Calculated properties

Crystal & Space group & Method & Cell volume per atom [Å³/atom] \\
\hline
Ti2MoIr & Fm-3m & PET-OMAD-S (machine-learned potential) & 14.7 \\
Ca$_3$Sn$_2$O$_7$ & Cmcm, no. 63 & PBEsol & 13.1 \\
Ca$_3$Hf$_3$Sn$_2$C$_2$ & P$\bar{4}$m2, no. 115 & PET-MAD-S 1.6 (machine-learned potential) & 20.6 \\
GaAlPSb & Pmm2, no. 25 & PBE+D3 & 24.9 \\